Relaxed structures from a DFT study of interstitial H in amorphous In-Zn oxide (In:Zn = 1:3)

They can include metastable forms and reference structures, such as a clean host or a free molecule. Learned potentials proposed many of the starting structures, and made any amorphous part.

A periodic cell (HIn18O81Zn54, charge +1), relaxed in HSE06:
154
Lattice="12.4634 0 0 0 12.4634 0 0 0 12.4634" pbc="T T T"
O 10.538 3.377 0.146
Zn 7.619 10.848 0.188
O 3.337 3.654 0.29
O 10.075 6.908 0.331
Zn 7.993 7.49 0.459
Zn 4.318 2.007 0.824
Zn 11.082 5.117 0.804
Zn 4.05 5.413 0.773
Zn 7.19 4.555 0.924
In 10.568 8.974 0.911
O 6.214 11.875 0.972
O 0.755 1.82 1.063
Zn 1.583 3.699 1.186
Zn 3.106 8.258 1.152
O 5.017 8.809 1.231
Zn 0.803 10.348 1.195
Zn 9.113 2.715 1.337
O 0.132 8.336 1.266
Zn 10.069 12.038 1.257
In 4.389 11.005 1.387
O 3.27 0.43 1.496
O 2.532 6.458 1.507
O 8.986 10.332 1.502
O 5.755 2.552 1.914
O 5.691 5.569 1.879
O 2.534 9.971 1.89
Zn 6.789 0.929 1.993
O 8.828 0.954 2.04
O 11.644 11.018 1.968
O 8.622 4.378 2.212
O 7.824 7.545 2.366
O 11.36 5.703 2.664
In 5.791 7.553 2.807
Zn 0.329 1.581 2.969
In 9.295 6.152 3.007
O 10.223 8.259 2.953
O 1.245 3.385 3.132
Zn 5.483 4.053 3.091
In 12.181 7.728 3.402
Zn 3.01 0.434 3.483
Zn 2.885 6.43 3.478
In 8.581 9.447 3.515
O 4.146 11.282 3.642
Zn 0.133 4.779 3.846
O 11.092 1.06 3.902
O 3.882 8.114 3.907
O 6.517 9.505 3.91
O 6.773 0.572 4.007
O 3.871 4.87 4.037
In 11.648 11.364 4.028
In 8.891 0.654 4.141
In 2.672 9.837 4.059
O 1.156 0.172 4.166
O 0.539 9.566 4.209
O 1.165 6.453 4.323
O 9.474 11.144 4.44
Zn 5.924 11.314 4.449
Zn 2.659 3.458 4.471
O 3.626 1.742 4.799
Zn 5.634 1.836 4.938
O 6.203 3.7 4.89
O 6.134 6.823 4.852
O 8.829 5.537 5.008
Zn 5.386 8.623 5.295
O 11.722 4.023 5.434
O 11.359 7.242 5.364
Zn 10.962 2.228 5.479
Zn 8.011 3.807 5.481
Zn 5.109 5.307 5.493
O 9.03 2.127 5.644
Zn 10.589 5.499 5.803
O 8.671 8.682 5.822
Zn 7.735 6.936 5.942
Zn 0.673 0.434 6.067
Zn 0.688 6.976 6.194
Zn 0.52 9.83 6.24
O 2.477 9.988 6.223
O 11.866 11.4 6.187
O 6.308 11.197 6.349
O 2.144 3.603 6.395
O 5.366 1.717 6.926
In 8.132 10.43 6.913
In 3.226 1.856 6.953
Zn 0.273 3.539 7.044
O 12.02 1.726 7.118
In 10.362 8.135 7.088
O 4.912 8.491 7.095
O 4.781 5.258 7.432
Zn 3.014 8.461 7.427
O 12.391 8.494 7.449
O 2.07 6.791 7.52
O 1.886 0.428 7.647
O 7.758 3.613 7.574
O 10.397 6.086 7.641
Zn 8.684 1.856 7.731
Zn 5.643 12.436 7.665
O 8.803 12.378 7.715
Zn 10.732 11.647 7.783
O 7.477 6.592 7.87
Zn 2.614 11.111 7.925
In 5.715 3.458 8.113
In 2.682 4.879 8.095
Zn 5.625 6.946 8.125
O 9.87 9.889 8.116
Zn 8.736 5.161 8.332
Zn 5.371 9.705 8.587
O 3.631 2.989 8.656
O 0.529 4.406 8.728
O 4.364 11.389 8.704
O 7.234 10.123 8.871
Zn 0.333 1.194 8.96
H 8.358 7.383 9.017
O 2.124 9.552 9.052
Zn 11.553 5.658 9.194
Zn 0.747 8.19 9.155
Zn 7.641 12.023 9.364
O 11.508 12.267 9.45
O 9.103 7.641 9.622
O 6.179 0.745 9.654
O 4.862 8.025 9.662
O 8.896 1.953 9.763
O 9.864 4.857 9.938
O 5.794 3.715 10.197
O 2.801 5.052 10.22
In 9.011 9.616 10.174
O 0.016 6.95 10.352
Zn 9.89 0.501 10.516
Zn 3.429 6.838 10.533
Zn 4.685 12.236 10.521
Zn 1.055 4.083 10.629
O 0.797 2.05 10.706
Zn 6.986 2.126 10.726
Zn 3.808 3.224 10.661
Zn 2.538 9.98 10.911
Zn 9.311 3.418 11.044
Zn 6.137 5.373 10.991
Zn 9.448 6.374 11.046
O 8.565 11.534 10.985
Zn 11.834 11.248 11.135
O 3.791 1.306 11.374
O 10.769 9.667 11.412
In 5.427 8.641 11.612
O 4.317 10.56 11.592
O 2.449 8.144 11.674
O 4.877 6.522 11.821
O 7.465 9.007 11.805
O 1.238 11.236 11.842
O 7.688 5.866 11.906
O 10.921 0.322 12.146
In 1.956 0.731 12.209
Zn 11.824 2.032 12.176
O 7.762 2.962 12.25
In 0.83 6.943 12.307
O 0.485 4.875 12.418

A periodic cell (In18O81Zn54), relaxed in r2SCAN:
153
Lattice="12.4634 0 0 0 12.4634 0 0 0 12.4634" pbc="T T T"
O 10.499 3.375 0.18
Zn 7.629 10.845 0.167
O 3.316 3.653 0.298
O 10.078 6.911 0.331
Zn 8.012 7.478 0.427
Zn 4.317 2.011 0.821
Zn 11.052 5.125 0.791
Zn 4.035 5.41 0.758
Zn 7.176 4.611 0.868
In 10.56 8.99 0.94
O 6.213 11.869 0.955
O 0.717 1.812 1.087
Zn 1.57 3.679 1.213
Zn 3.078 8.274 1.189
O 4.993 8.824 1.224
Zn 0.773 10.357 1.208
O 0.133 8.342 1.318
Zn 10.042 12.042 1.276
Zn 9.068 2.717 1.364
In 4.375 11.011 1.402
O 3.254 0.44 1.505
O 2.525 6.457 1.519
O 8.953 10.349 1.537
O 5.681 5.557 1.851
O 2.503 9.988 1.913
Zn 6.762 0.916 1.994
O 5.704 2.518 1.978
O 11.612 11.016 1.995
O 8.797 0.953 2.051
O 8.574 4.396 2.185
O 7.802 7.557 2.332
O 11.36 5.698 2.661
In 5.763 7.557 2.783
Zn 0.305 1.569 2.99
In 9.281 6.158 2.99
O 10.199 8.258 2.974
O 1.244 3.366 3.148
Zn 5.498 4.068 3.099
Zn 2.995 0.466 3.481
Zn 2.857 6.444 3.508
In 12.155 7.722 3.465
In 8.551 9.432 3.56
O 4.118 11.301 3.661
Zn 0.134 4.773 3.845
O 11.067 1.046 3.915
O 3.834 8.137 3.906
O 6.473 9.512 3.914
O 6.736 0.567 4.011
O 3.864 4.881 4.027
In 2.616 9.87 4.103
In 11.611 11.354 4.071
O 1.152 0.168 4.186
In 8.854 0.667 4.166
O 0.486 9.573 4.265
O 1.149 6.435 4.375
Zn 2.655 3.472 4.487
O 9.408 11.142 4.535
Zn 5.881 11.319 4.476
O 3.618 1.751 4.807
O 6.093 6.822 4.802
Zn 5.623 1.852 4.937
O 6.19 3.72 4.912
O 8.81 5.531 4.976
Zn 5.351 8.62 5.288
O 11.71 4.003 5.409
O 11.317 7.265 5.426
Zn 10.935 2.219 5.499
Zn 5.083 5.325 5.508
O 9.006 2.154 5.65
Zn 7.994 3.841 5.551
Zn 10.573 5.501 5.764
Zn 7.708 6.933 5.886
O 8.651 8.65 5.852
Zn 0.675 0.445 6.082
O 11.859 11.427 6.218
Zn 0.588 6.973 6.271
Zn 0.411 9.784 6.316
O 2.392 9.987 6.268
O 2.118 3.598 6.397
O 6.279 11.208 6.363
O 5.37 1.732 6.928
In 8.156 10.47 6.857
In 3.219 1.85 6.972
Zn 0.235 3.56 7.038
O 12 1.728 7.132
O 4.862 8.488 7.081
O 4.713 5.28 7.428
In 10.22 8.04 7.388
Zn 2.971 8.456 7.445
O 7.766 3.631 7.617
O 10.44 5.914 7.631
O 2.003 6.801 7.559
O 12.292 8.481 7.558
O 1.857 0.435 7.688
O 7.368 6.452 7.723
O 8.771 12.448 7.722
Zn 5.644 12.458 7.688
Zn 8.645 1.898 7.78
Zn 10.716 11.736 7.795
Zn 2.564 11.108 7.958
In 5.712 3.504 8.107
In 2.652 4.879 8.11
Zn 5.623 6.968 8.147
O 9.854 10.007 8.083
Zn 8.705 5.285 8.426
Zn 5.363 9.724 8.539
O 3.622 2.987 8.679
O 4.335 11.401 8.7
O 0.537 4.349 8.755
O 7.214 10.123 8.846
Zn 0.321 1.237 8.978
O 2.089 9.546 9.082
Zn 11.556 5.604 9.225
Zn 0.726 8.161 9.213
Zn 7.63 12.003 9.36
O 9.449 7.685 9.46
O 11.491 12.318 9.48
O 4.82 8.04 9.643
O 6.166 0.735 9.675
O 8.862 1.974 9.822
O 9.861 4.87 9.99
In 9.019 9.558 10.127
O 5.775 3.727 10.21
O 2.794 5.057 10.25
O 0.065 6.868 10.393
Zn 3.403 6.85 10.538
Zn 4.669 12.231 10.528
Zn 9.855 0.519 10.551
O 0.783 2.058 10.739
Zn 6.957 2.127 10.738
Zn 3.799 3.237 10.672
Zn 1.053 4.093 10.669
Zn 2.511 9.986 10.929
Zn 6.149 5.404 10.952
Zn 9.537 6.532 10.954
O 8.57 11.502 10.972
Zn 9.252 3.47 11.084
Zn 11.811 11.263 11.139
O 3.793 1.315 11.385
O 10.787 9.684 11.451
In 5.418 8.654 11.596
O 4.293 10.575 11.597
O 2.448 8.156 11.703
O 7.729 5.888 11.826
O 4.876 6.526 11.815
O 7.474 8.997 11.779
O 1.215 11.235 11.86
O 10.898 0.329 12.175
In 1.937 0.739 12.216
Zn 11.79 2.048 12.19
O 7.703 2.971 12.281
In 0.834 6.926 12.369
O 0.473 4.841 12.457

A periodic cell (HIn18O81Zn54, charge +1), relaxed in r2SCAN:
154
Lattice="12.4634 0 0 0 12.4634 0 0 0 12.4634" pbc="T T T"
O 10.536 3.379 0.126
Zn 8.133 7.401 0.231
Zn 7.629 10.891 0.155
O 3.301 3.637 0.299
O 10.117 6.933 0.252
Zn 4.313 2.002 0.805
Zn 11.043 5.132 0.764
Zn 3.985 5.402 0.769
O 6.195 11.917 0.92
In 10.535 9.042 0.957
O 0.717 1.791 1.08
Zn 6.905 4.234 1.126
Zn 1.552 3.652 1.207
Zn 3.095 8.285 1.182
O 4.996 8.83 1.212
Zn 0.766 10.353 1.201
Zn 9.126 2.741 1.292
O 0.105 8.351 1.312
Zn 10.043 12.081 1.272
In 4.376 11.013 1.386
O 3.274 0.458 1.512
O 2.505 6.478 1.534
O 8.942 10.408 1.546
O 5.767 2.629 1.887
O 5.607 5.503 1.901
O 2.499 9.996 1.898
Zn 6.755 0.931 1.983
O 8.785 1.007 2.012
O 11.594 11.008 1.988
O 8.567 4.397 2.102
O 7.787 7.493 2.123
O 11.32 5.712 2.635
In 5.797 7.549 2.733
In 9.225 6.157 2.94
Zn 0.294 1.568 2.982
O 10.143 8.259 2.954
O 1.218 3.372 3.14
Zn 5.333 4.048 3.202
Zn 2.993 0.459 3.487
Zn 2.832 6.476 3.528
In 12.114 7.736 3.454
In 8.548 9.474 3.553
O 4.117 11.295 3.645
Zn 0.101 4.786 3.815
O 11.053 1.054 3.9
O 3.834 8.146 3.892
O 6.479 9.496 3.867
O 6.718 0.592 3.969
In 8.845 0.709 4.138
O 3.799 4.907 4.107
In 2.605 9.87 4.089
In 11.601 11.365 4.066
O 1.147 0.174 4.176
O 0.471 9.58 4.251
O 1.111 6.446 4.37
Zn 5.881 11.316 4.439
Zn 2.608 3.458 4.492
O 9.38 11.183 4.546
O 3.629 1.759 4.795
O 6.104 6.827 4.763
O 8.789 5.545 4.934
Zn 5.64 1.837 4.978
O 6.158 3.724 4.952
Zn 5.341 8.612 5.261
O 11.702 4.016 5.4
O 11.286 7.295 5.408
Zn 10.918 2.23 5.492
Zn 5.083 5.37 5.537
O 8.986 2.187 5.631
Zn 7.975 3.877 5.573
Zn 10.552 5.518 5.718
O 8.64 8.685 5.82
Zn 7.713 6.959 5.861
Zn 0.678 0.438 6.074
O 11.855 11.428 6.206
Zn 0.564 6.985 6.257
Zn 0.405 9.786 6.308
O 2.386 9.975 6.259
O 6.292 11.242 6.316
O 2.138 3.594 6.398
In 8.17 10.525 6.814
O 5.378 1.724 6.943
In 3.227 1.839 6.97
Zn 0.269 3.524 6.984
O 11.993 1.718 7.115
O 4.865 8.486 7.068
In 10.204 8.074 7.342
Zn 2.973 8.44 7.423
O 4.727 5.301 7.452
O 7.78 3.678 7.644
O 10.445 5.939 7.588
O 1.957 6.804 7.597
O 12.277 8.484 7.552
O 8.785 0.036 7.721
O 1.86 0.425 7.679
O 7.392 6.479 7.695
Zn 5.641 12.439 7.683
Zn 8.66 1.946 7.782
Zn 10.723 11.767 7.784
Zn 2.565 11.091 7.956
In 5.721 3.505 8.105
In 2.674 4.882 8.108
O 9.846 10.04 8.056
Zn 5.654 6.985 8.152
Zn 8.736 5.372 8.488
Zn 5.356 9.716 8.543
O 3.625 2.99 8.668
O 0.603 4.261 8.741
O 4.336 11.396 8.698
O 7.201 10.176 8.807
Zn 0.341 1.227 8.969
Zn 11.605 5.417 9.06
O 2.104 9.513 9.074
Zn 0.749 8.114 9.177
Zn 7.639 12.051 9.334
O 9.357 7.722 9.422
O 11.497 12.322 9.476
O 6.172 0.757 9.681
O 4.854 8.028 9.661
O 8.911 2.064 9.832
O 9.96 5.056 10.037
In 8.961 9.623 10.087
O 5.741 3.688 10.218
O 2.794 5.068 10.253
H 8.051 6.823 10.349
O 12.41 6.891 10.408
Zn 9.875 0.57 10.535
Zn 4.693 12.222 10.532
Zn 3.454 6.841 10.553
O 0.805 2.043 10.734
Zn 7.008 2.16 10.698
Zn 3.787 3.193 10.656
Zn 1.092 4.06 10.689
Zn 10.427 6.962 10.799
Zn 2.523 9.969 10.92
Zn 9.3 3.625 11.033
Zn 6.099 5.336 10.974
O 8.581 11.564 10.953
O 7.665 6.347 11.121
Zn 11.789 11.229 11.117
O 3.786 1.294 11.383
O 10.764 9.62 11.411
In 5.473 8.642 11.604
O 4.299 10.562 11.591
O 2.443 8.129 11.689
O 7.504 9.074 11.767
O 1.203 11.209 11.845
O 4.9 6.501 11.873
O 10.911 0.31 12.161
In 1.935 0.707 12.214
Zn 11.805 2.026 12.163
O 7.715 3.154 12.187
O 0.484 4.848 12.448
In 0.87 6.916 12.413

A periodic cell (HIn18O81Zn54, charge +1), relaxed in HSE06:
154
Lattice="12.4634 0 0 0 12.4634 0 0 0 12.4634" pbc="T T T"
O 10.544 3.379 0.117
Zn 8.135 7.394 0.229
Zn 7.622 10.871 0.17
O 3.308 3.638 0.304
O 10.118 6.941 0.251
Zn 4.302 2.002 0.818
Zn 11.04 5.131 0.774
Zn 3.993 5.406 0.771
In 10.541 9.035 0.956
O 6.192 11.894 0.953
O 0.737 1.795 1.076
Zn 1.555 3.664 1.203
Zn 6.917 4.216 1.156
Zn 3.102 8.282 1.179
O 5.003 8.817 1.217
Zn 0.773 10.348 1.205
Zn 9.129 2.739 1.275
O 0.099 8.343 1.312
Zn 10.049 12.073 1.274
In 4.373 11.005 1.391
O 3.279 0.445 1.514
O 2.508 6.479 1.527
O 8.956 10.391 1.536
O 5.767 2.617 1.896
O 5.611 5.504 1.907
O 2.508 9.991 1.9
Zn 6.76 0.918 2.003
O 8.79 1.009 2.018
O 11.606 11.013 1.988
O 8.587 4.394 2.104
O 7.788 7.465 2.12
O 11.301 5.721 2.643
In 5.815 7.548 2.736
In 9.218 6.153 2.942
Zn 0.303 1.582 2.982
O 10.134 8.26 2.95
O 1.211 3.389 3.14
Zn 5.325 4.05 3.202
Zn 3.001 0.437 3.501
Zn 2.827 6.473 3.52
In 12.098 7.747 3.457
In 8.569 9.495 3.55
O 4.119 11.272 3.656
Zn 0.092 4.8 3.818
O 11.062 1.071 3.898
O 3.836 8.146 3.888
O 6.512 9.489 3.873
O 6.735 0.584 3.988
In 8.86 0.709 4.134
O 3.792 4.906 4.106
In 2.606 9.854 4.085
In 11.615 11.385 4.053
O 1.144 0.182 4.171
O 0.476 9.586 4.232
O 1.101 6.468 4.351
Zn 5.899 11.305 4.442
Zn 2.606 3.454 4.492
O 9.423 11.196 4.478
O 3.628 1.757 4.8
O 6.104 6.831 4.762
O 6.155 3.72 4.948
O 8.785 5.547 4.928
Zn 5.642 1.833 4.988
Zn 5.33 8.6 5.255
O 11.696 4.04 5.41
O 11.287 7.312 5.402
Zn 10.916 2.252 5.483
Zn 5.083 5.367 5.527
O 8.987 2.178 5.623
Zn 7.972 3.87 5.569
Zn 10.544 5.544 5.716
Zn 7.72 6.967 5.86
O 8.648 8.7 5.854
Zn 0.667 0.435 6.076
Zn 0.563 6.988 6.246
O 2.376 9.968 6.248
O 11.844 11.43 6.194
Zn 0.395 9.791 6.284
O 6.294 11.235 6.329
O 2.14 3.593 6.401
In 8.131 10.491 6.879
O 5.362 1.727 6.952
In 3.226 1.851 6.967
Zn 0.273 3.523 6.981
O 11.993 1.726 7.108
O 4.854 8.494 7.071
O 4.717 5.295 7.445
In 10.205 8.09 7.355
Zn 2.959 8.44 7.421
O 12.271 8.492 7.54
O 7.764 3.667 7.639
O 10.439 5.97 7.584
O 1.957 6.795 7.583
O 8.764 0.02 7.728
O 1.873 0.433 7.66
O 7.381 6.477 7.69
Zn 5.637 12.441 7.69
Zn 8.65 1.936 7.781
Zn 10.707 11.757 7.779
Zn 2.57 11.092 7.939
In 5.712 3.514 8.091
In 2.669 4.882 8.105
Zn 5.641 6.988 8.131
O 9.831 10.038 8.082
Zn 8.734 5.383 8.478
Zn 5.338 9.711 8.561
O 3.624 2.999 8.654
O 0.598 4.277 8.734
O 4.33 11.396 8.701
O 7.188 10.164 8.838
Zn 0.338 1.223 8.966
Zn 11.602 5.433 9.048
O 2.099 9.52 9.075
Zn 0.731 8.134 9.171
O 9.353 7.732 9.434
Zn 7.642 12.038 9.359
O 11.496 12.319 9.469
O 6.175 0.743 9.684
O 4.859 8.024 9.673
O 8.912 2.055 9.834
O 9.961 5.051 10.022
In 8.963 9.617 10.111
O 5.746 3.692 10.194
O 2.796 5.064 10.241
H 8.056 6.832 10.35
O 12.406 6.905 10.41
Zn 9.876 0.555 10.53
Zn 4.687 12.22 10.532
Zn 3.797 3.184 10.643
Zn 3.458 6.835 10.562
O 0.812 2.046 10.733
Zn 7.016 2.172 10.677
Zn 1.091 4.068 10.683
Zn 10.421 6.946 10.797
Zn 2.526 9.964 10.924
Zn 9.309 3.621 11.028
Zn 6.112 5.337 10.962
O 8.585 11.548 10.966
O 7.677 6.343 11.113
Zn 11.793 11.241 11.126
O 3.777 1.29 11.385
O 10.763 9.631 11.426
In 5.469 8.634 11.611
O 4.305 10.549 11.599
O 2.436 8.12 11.689
O 7.488 9.062 11.771
O 1.212 11.223 11.85
O 4.91 6.495 11.869
O 10.909 0.319 12.161
In 1.942 0.71 12.219
Zn 11.819 2.023 12.169
O 7.711 3.167 12.179
O 0.483 4.869 12.448
In 0.867 6.925 12.412
